Calculated properties

With PBE+D3(BJ), we obtain for AsBi₂ClLu₂ [P3m1] a ΔH_f of -0.65 eV atom⁻¹.